Simulation summary

Task: estimate the DFT (PBEsol) result for NbRhNi (I4mm).
Answer: density of states within about 0.2 eV of the Fermi energy 0.534 states/eV per atom, average Fermi velocity 3.555 10⁵ m/s, C11 256.5 GPa, C12 267.6 GPa, C13 172.4 GPa and C33 377.1 GPa

Q: What does HSE06 hybrid DFT give for In₂Ga₂Sb₃As (P3m1)?
A: The density of states within about 0.2 eV of the Fermi energy is 0.038 states/eV per atom.

Q: What does HSE06 hybrid DFT give for NbNiSn (F4̄3m) (at 1.5 GPa)?
A: The density of states within about 0.2 eV of the Fermi energy is 0.728 states/eV per atom and the average Fermi velocity is 3.580 10⁵ m/s.

Q: What does OFR2 give for ZrNbWPd (Immm) (-2% strain applied along the [010] axis)?
A: The density of states within about 0.2 eV of the Fermi energy is 0.750 states/eV per atom.

Q: What does r2SCAN meta-GGA give for IrPd3Cu4 (P4/mmm)?
A: The density of states within about 0.2 eV of the Fermi energy is 0.889 states/eV per atom.

Task: estimate the OFR2 result for Zr₅W (C2/m) (at the lattice parameters of Ta₅W).
Answer: density of states within about 0.2 eV of the Fermi energy 1.198 states/eV per atom

Q: What does DFT (PBEsol) give for TiPtCu (P4/nmm)?
A: The density of states within about 0.2 eV of the Fermi energy is 0.413 states/eV per atom.

Q: What does SOGGA give for V₂CuC (R3m) (at the lattice parameters of V₂RhC)?
A: The density of states within about 0.2 eV of the Fermi energy is 0.918 states/eV per atom and the average Fermi velocity is 2.325 10⁵ m/s.

Q: What does r2SCAN meta-GGA give for YRhIn₂ (Cmcm) (biaxially strained by -0.8% in the (100) plane)?
A: The density of states within about 0.2 eV of the Fermi energy is 0.503 states/eV per atom, the strain energy per atom is 0.914 meV atom⁻¹ and the mean in-plane stress (negative in compression) is -0.887 GPa.

Task: estimate the DFT (PBEsol) result for Heusler TiRu₂Sn (Fm3̄m).
Answer: density of states within about 0.2 eV of the Fermi energy 0.131 states/eV per atom, VRH shear modulus G 116.8 GPa, Young's modulus (Voigt–Reuss–Hill average) 299.5 GPa, C11 384.9 GPa, C12 151.1 GPa and C44 116.7 GPa

Q: What does MS0 give for La₃Cd₂ (I4/mmm)?
A: The density of states within about 0.2 eV of the Fermi energy is 1.226 states/eV per atom.

Q: What does r2SCAN meta-GGA give for MoNb2CN2 (I4/mmm)?
A: The density of states within about 0.2 eV of the Fermi energy is 0.539 states/eV per atom.